With LDA on rescaled PBEsol geometries, we obtain for the step along [1-12] on the (110) surface of iridium (space group Fm-3m, no. 225) (no reconstruction, monolayer-high, from the (13 11 -1) vicinal surface with 13.3 Å wide terraces) (remark: the same calculation in r2SCAN+rVV10 missed its lab check; not converged with the slab's thickness or the k-mesh) an E_step per period along the step of 249 meV and a step formation energy β per unit length of 53.2 meV/Å.